## magnesium indium gallium sulfide (MgInGa$_{4}$S$_{8}$) [F$\bar{4}$3m]
DFT-HSE06 results
Poisson's ratio (Hill average): 0.396

## Ca$_{2}$FeH$_{6}$ (calcium iron hydride) [Fm$\bar{3}$m]
DFT-PBEsol results
Poisson's ratio (Hill average): 0.205
longitudinal speed of sound in a polycrystal: 6.684 km/s
transverse speed of sound in a polycrystal: 4.073 km/s
elastic Debye temperature: 638.0 K

## zinc-blende Si$_{0.5}$Ge$_{0.5}$, at a pressure of 4.5 GPa
DFT-r2SCAN results
Poisson's ratio (Hill average): 0.234
longitudinal speed of sound in a polycrystal: 6.844 km/s
transverse speed of sound in a polycrystal: 4.036 km/s
elastic Debye temperature: 488.0 K

## ReO3-type CaHfF$_{6}$
DFT-PBEsol results
Poisson's ratio (Hill average): 0.326

## Gd$_{2}$La$_{2}$O$_{3}$N [Pm]
DFT-PBEsol results
Poisson's ratio (Hill average): 0.255
longitudinal speed of sound in a polycrystal: 5.441 km/s
transverse speed of sound in a polycrystal: 3.120 km/s
elastic Debye temperature: 413.6 K

## YScAl4 [F-43m]
DFT-HSE06 results
Poisson's ratio (Hill average): 0.193
longitudinal speed of sound in a polycrystal: 7.152 km/s
transverse speed of sound in a polycrystal: 4.410 km/s
elastic Debye temperature: 541.1 K

## MgMo2S4 [Fd-3m]
DFT-PBEsol results
Poisson's ratio (Hill average): 0.457
longitudinal speed of sound in a polycrystal: 5.266 km/s
transverse speed of sound in a polycrystal: 1.477 km/s
elastic Debye temperature: 189.6 K

## HfFeIrGa [F-43m]
DFT-PBEsol results
Poisson's ratio (Hill average): 0.301
longitudinal speed of sound in a polycrystal: 4.972 km/s
transverse speed of sound in a polycrystal: 2.655 km/s
elastic Debye temperature: 363.6 K

## HfTa$_{3}$CN$_{3}$ [Pm$\bar{3}$m]
HSE03 results
Poisson's ratio (Hill average): 0.286
longitudinal speed of sound in a polycrystal: 6.174 km/s
transverse speed of sound in a polycrystal: 3.379 km/s
elastic Debye temperature: 506.1 K

## MgPd$_{2}$Al intermetallic [Fm$\bar{3}$m]
DFT (LDA) results
Poisson's ratio (Hill average): 0.367
longitudinal speed of sound in a polycrystal: 5.212 km/s
transverse speed of sound in a polycrystal: 2.386 km/s
elastic Debye temperature: 329.9 K

## TiPtCuZn intermetallic [I$\bar{4}$m2]
DFT-PBEsol results
Poisson's ratio (Hill average): 0.406
elastic constant C11: 265.9 GPa
elastic constant C12: 92.66 GPa
elastic constant C13: 172.0 GPa
elastic constant C33: 187.5 GPa
elastic constant C44: 86.64 GPa

## PdCu4Sb [F-43m]
DFT-PBEsol results
Poisson's ratio (Hill average): 0.391
longitudinal speed of sound in a polycrystal: 4.440 km/s
transverse speed of sound in a polycrystal: 1.877 km/s
elastic Debye temperature: 262.8 K